aqueous [HfCl3(H2O)5]⁺ (dodecahedral, singlet) was studied in ωB97M-V/SMD//B3LYP-D4 with no outer waters, where its lowest Wiberg bond order from Hf to Cl equals 0.64, its highest Wiberg bond order from Hf to Cl equals 0.80, its lowest Wiberg bond order from Hf to water equals 0.33 and its highest Wiberg bond order from Hf to water equals 0.39.